Computed values

rev-vdW-DF2 predicts that *CH2C(C)C(CH3)CO → *CHC(C)C(CH3)CO + *H over Ru(10-15) (remark: this method missed its lab check; the barrier may be far too high, as the path may not begin at the reactant's lowest pose) has a forward barrier E_a,fwd, referenced to the adsorbed reactant of 0.94 eV.